Crystal, System, Functional, Remark, Specific resistance added to the clean boundary's [fΩ m²], Specific resistance [fΩ m²], Mean electron reflection probability [%], Landauer conductance per area [×10¹⁵ S/m²]
N at the Σ27 (115)[1-10] symmetric tilt grain boundary in fcc Cu, "interstitial, 1.0 solute atoms per nm²", PBEsol + Landauer transport, the same calculation in r2SCAN missed its lab check on pure metals' clean boundaries; may depend on the cell's size; may not be converged; the boundary changed form in its last relaxation, 0.157, 0.279, 24.0, 0.8605
hydrogen at the symmetric [11̄0] tilt boundary Σ3 (112) of fcc iridium, "interstitial site, solute coverage 2.76 atoms/nm²", r2SCAN + Landauer transport, this method missed its lab check on pure metals' clean boundaries; may not be converged; the boundary changed form in its last relaxation, -0.031, 0.544, 52.1, 0.9574
hcp Ru (213̄1) twin grain boundary with Mg solute atoms, "on Ru sites, solute coverage 1.07 atoms/nm²", LAK + Landauer transport, the same calculation in r2SCAN missed its lab check on pure metals' clean boundaries; may not be converged, 0.065, 0.844, 56.2, 0.6660
RuAl (CsCl-type) Σ7(321)[1̄11] STGB with Ti substituted for Al, solute coverage 1.0 atoms/nm², r2SCAN + Landauer transport, this method missed its lab check on pure metals' clean boundaries; the solute hardly binds there; the solute's site lies off the boundary plane; may not be converged, 0.15, 1.27, 63.5, 0.4993
Sn substituting for Cu at the Σ5 (310)[001] symmetric tilt grain boundary in θ-CuAl2, solute coverage 2.2 atoms/nm², LAK + Landauer transport, the same calculation in r2SCAN missed its lab check on pure metals' clean boundaries; may include another fault beside the boundary; the solute changed the boundary's structure; may not be converged, 0.157, 0.681, 38.2, 0.5612
silicon at a coherent Σ3 (111)[11̄0] twin boundary in face-centered cubic aluminum, "on Al sites, solute coverage 7.24 atoms/nm²", PBEsol + Landauer transport, the same calculation in r2SCAN missed its lab check on pure metals' clean boundaries; the solute hardly binds there; the solute's site lies off the boundary plane; may not be converged, 0.073, 0.205, 23.2, 1.132
magnesium at the Σ5 [001](310) symmetrical tilt grain boundary in fcc rhodium, "on Rh sites, solute coverage 1.09 atoms/nm²", r2SCAN + Landauer transport, this method missed its lab check on pure metals' clean boundaries; may not be converged, -0.018, 0.507, 54.5, 1.075
F at the Σ3 (112)[1-10] symmetric tilt grain boundary (coherent twin) in bcc W, "substituting for W, 2.71 solute atoms per nm²", PBEsol + SOC + Landauer transport, the same calculation in r2SCAN missed its lab check on pure metals' clean boundaries; may not be converged, 0.46, 1.65, 56.3, 0.3415
substitutional Co (Ni site) at the (111) twin boundary of NiSi in the MnP structure, solute coverage 2.63 atoms/nm², r2SCAN + Landauer transport, this method missed its lab check on pure metals' clean boundaries; the solute hardly binds there; the solute's site lies off the boundary plane; may not be converged, 0.11, 1.66, 50.4, 0.3037
Zn on the Sc site at the Σ5 (310)[001] symmetric tilt grain boundary of L1_2 Al₃Sc, solute coverage 1.89 atoms/nm², PBEsol + Landauer transport, the same calculation in r2SCAN missed its lab check on pure metals' clean boundaries; may not be converged, -0.14, 1.62, 48.4, 0.2998
Mn solute at the bcc Mo Σ7 (321)[1̄11] STGB, "on Mo sites, solute coverage 5.38 atoms/nm²", PBEsol + Landauer transport, the same calculation in r2SCAN missed its lab check on pure metals' clean boundaries; the solute changed the boundary's structure; the functionals differ widely on the added resistance; what a magnetic solute adds depends strongly on the functional; the functionals differ on the solute's moment; may not be converged, 0.081, 0.819, 50.2, 0.6131